Simulation summary

tetragonal SnGa2ZnN4 [I-4] by GGA-PBEsol => directional harmonic mean hole mass ⟨1/mh*⟩⁻¹ 0.233 m₀, polycrystalline shear modulus in the Voigt-Reuss-Hill approximation 84.56 GPa, polycrystalline Young's modulus (Hill) 217.4 GPa, elastic constant C11 235.0 GPa, elastic constant C12 138.6 GPa
In3GaSe2S2 [R3m] by r2SCAN+D3(BJ)-ATM => directional harmonic mean hole mass ⟨1/mh*⟩⁻¹ 0.332 m₀
trigonal Rb6OTe2 [P-3m1] by r²SCAN (remark: doubtful) => directional harmonic mean hole mass ⟨1/mh*⟩⁻¹ 5.290 m₀
rhombohedral Bi2Ag3K3 [R-3m] by DFT-LDA (remark: doubtful) => directional harmonic mean hole mass ⟨1/mh*⟩⁻¹ 0.340 m₀
cubic GaAuYLi [F-43m] by r²SCAN => directional harmonic mean hole mass ⟨1/mh*⟩⁻¹ 0.258 m₀
MoWTe4 [P-6m2], 1 + 1 superlattice by r2SCAN+rVV10 (remark: doubtful) => directional harmonic mean hole mass ⟨1/mh*⟩⁻¹ 1.292 m₀
monoclinic Sc3K3TeSe5 [Cm] by GGA-PBEsol => directional harmonic mean hole mass ⟨1/mh*⟩⁻¹ 0.352 m₀, polycrystalline shear modulus in the Voigt-Reuss-Hill approximation 25.72 GPa, polycrystalline Young's modulus (Hill) 63.86 GPa, highest phonon frequency at q = 0 for the cell used in the calculation 269.1 cm^-1, mixing enthalpy with respect to R-3m KScSe2 and R-3m KScTe2 9.946 meV per atom, polycrystalline Poisson's ratio ν (Hill average) 0.241
tetragonal Al3AsSb2 [I-4m2] by TASK => directional harmonic mean hole mass ⟨1/mh*⟩⁻¹ 0.254 m₀
rhombohedral Al2MgTe4 [R-3m] by PBEsol+D3 => directional harmonic mean hole mass ⟨1/mh*⟩⁻¹ 1.245 m₀, polycrystalline shear modulus in the Voigt-Reuss-Hill approximation 13.89 GPa, polycrystalline Young's modulus (Hill) 36.34 GPa, elastic constant C11 66.91 GPa, elastic constant C12 31.71 GPa
rhombohedral OsRbF6 [R-3m] by r2SCAN+D3(BJ) (remark: doubtful) => directional harmonic mean hole mass ⟨1/mh*⟩⁻¹ 6.508 m₀
CdPbTeO6 [P312] by MS0 => directional harmonic mean hole mass ⟨1/mh*⟩⁻¹ 1.317 m₀
triclinic InCu2BTeSe3 [P1] by r²SCAN => directional harmonic mean hole mass ⟨1/mh*⟩⁻¹ 0.261 m₀, highest phonon frequency at q = 0 for the cell used in the calculation 522.7 cm^-1, mixing enthalpy with respect to I-4 Cu2InBSe4 and I-4 Cu2InBTe4 14.03 meV per atom